Simulation summary

crystal  case  functional  remark  result
pair of neutral Sc and La atoms in vacuum  collision: head-on, energy: CM frame, electronic state: lowest found  scalar-relativistic PBE0  not checked against measurements  distance of closest approach (at 1 eV) 1.980 Å; distance of closest approach (at 3 eV) 1.875 Å; distance of closest approach (at 10 eV) 1.674 Å; distance of closest approach (at 30 eV) 1.423 Å; distance of closest approach (at 100 eV) 1.125 Å; distance of closest approach (at 300 eV) 0.863 Å
pair of neutral Cr and Cu atoms in vacuum  collision: head-on, energy: CM frame, electronic state: lowest found  scalar-relativistic PBE0  not checked against measurements  distance of closest approach (at 1 eV) 1.800 Å; distance of closest approach (at 3 eV) 1.664 Å; distance of closest approach (at 10 eV) 1.438 Å; distance of closest approach (at 30 eV) 1.199 Å; distance of closest approach (at 100 eV) 0.941 Å; distance of closest approach (at 300 eV) 0.720 Å
pair of neutral Se and Te atoms in vacuum  collision: head-on, energy: CM frame, electronic state: lowest found  scalar-relativistic LDA  not checked against measurements  distance of closest approach (at 1000 eV) 0.671 Å; distance of closest approach (at 3000 eV) 0.4735 Å
pair of neutral Ga and Lu atoms in vacuum  collision: head-on, energy: CM frame, electronic state: lowest found  scalar-relativistic MP2  not checked against measurements  distance of closest approach (at 1 eV) 2.062 Å; distance of closest approach (at 30 eV) 1.386 Å; distance of closest approach (at 100 eV) 1.108 Å
pair of neutral Sc and Ti atoms in vacuum  collision: head-on, energy: CM frame, electronic state: lowest found  scalar-relativistic PBE0  not checked against measurements  distance of closest approach (at 1 eV) 1.701 Å; distance of closest approach (at 3 eV) 1.587 Å; distance of closest approach (at 10 eV) 1.402 Å; distance of closest approach (at 30 eV) 1.189 Å; distance of closest approach (at 100 eV) 0.925 Å; distance of closest approach (at 300 eV) 0.703 Å
pair of neutral B and Sn atoms in vacuum  collision: head-on, energy: CM frame, electronic state: lowest found  scalar-relativistic MP2  not checked against measurements  distance of closest approach (at 1000 eV) 0.3989 Å; distance of closest approach (at 3000 eV) 0.2528 Å
pair of neutral V and Cd atoms in vacuum  collision: head-on, energy: CM frame, electronic state: lowest found  scalar-relativistic r2SCAN  not checked against measurements; r2SCAN's free V atom has a configuration that isn't the lowest in CCSD(T)  distance of closest approach (at 1 eV) 2.161 Å; distance of closest approach (at 3 eV) 1.955 Å; distance of closest approach (at 10 eV) 1.659 Å; distance of closest approach (at 30 eV) 1.381 Å; distance of closest approach (at 100 eV) 1.079 Å
pair of neutral Cu and Mo atoms in vacuum  collision: head-on, energy: CM frame, electronic state: lowest found  scalar-relativistic ωB97M-V  not checked against measurements  distance of closest approach (at 1 eV) 1.879 Å; distance of closest approach (at 3 eV) 1.753 Å; distance of closest approach (at 10 eV) 1.537 Å; distance of closest approach (at 30 eV) 1.298 Å; distance of closest approach (at 100 eV) 1.036 Å; distance of closest approach (at 300 eV) 0.812 Å